Cd3Ag2Cu7 (P-4m2) by GGA-PBEsol (remark: doubtful) -> density of states within about 0.4 eV of the Fermi energy 0.309 states/eV per atom
ordered NbS₀.₇₅Se₁.₂₅ (P3m1), (0001) biaxial strain, ε = +1.5% by GFN1-xTB (tight binding) (remark: doubtful: the average over energy may be far from the value at the Fermi level itself, and can even change the other way) -> density of states within about 0.4 eV of the Fermi energy 1.052 states/eV per atom